DFT results

[DFT-r2SCAN] BaCu2As2 [P4/mmm]: abs(C_Q) for Cu = 5.96 MHz, max. NQR freq. (Cu) = 2.99 MHz, V_zz(As) = 13.1 ×10²¹ V/m², η of the EFG at As = 0.00, abs(C_Q) for As = 98.6 MHz, max. NQR freq. (As) = 49.3 MHz